First-principles data

[r²SCAN + Kubo-Greenwood on PBEsol geometries] Cu (Fm-3m), Rh randomly substituted for Cu, concentration of 2.9 per 100 host sites, no thermal vibrations, isotropic average: residual resistivity = 9.4 μΩ cm, residual resistivity per defect concentration = 3.3 μΩ cm per % of sites
[LDA + Kubo-Greenwood on PBEsol geometries] AlNi3 (Pm-3m), random distribution of aluminum vacancies, 5.8 defects per 100 total sites or 23% of Al sites, initial moments parallel, no phonons, isotropic average, spin-up and spin-down conductivities summed (remark: spin mixing could raise it; spin-orbit coupling, which is left out, would probably raise it; any ferromagnetism of this host is weak, and may not be real): residual resistivity = 27.7 μΩ cm, residual resistivity per defect concentration = 4.8 μΩ cm per % of sites
[r²SCAN + Kubo-Greenwood on PBEsol geometries] AlRu (Pm-3m), Ni randomly substituted for Ru, Ru-site fraction 24%, overall site fraction 11.8/100, no phonons, direction-averaged: residual resistivity = 27.0 μΩ cm, residual resistivity per defect concentration = 2.3 μΩ cm per % of sites
[LDA + Kubo-Greenwood on PBEsol geometries] TiSi2 (Fddd), randomly placed Re atoms on Ti sites, 11.9 per 100 lattice sites, or 36% of the Ti sites, atoms at rest, averaged over directions: residual resistivity = 245 μΩ cm, residual resistivity per defect concentration = 21 μΩ cm per % of sites
[LDA + Kubo-Greenwood on PBEsol geometries] Mo (Im-3m), Ag randomly substituted for Mo, concentration of 3.0 per 100 host sites, no thermal vibrations, isotropic average: residual resistivity = 21.5 μΩ cm, residual resistivity per defect concentration = 7.2 μΩ cm per % of sites
[LDA + Kubo-Greenwood on PBEsol geometries] Ir (Fm-3m), Ti randomly substituted for Ir, concentration of 5.8 per 100 host sites, no thermal vibrations, isotropic average (remark: spin-orbit coupling, which is left out, would probably raise it): residual resistivity = 18.3 μΩ cm, residual resistivity per defect concentration = 3.2 μΩ cm per % of sites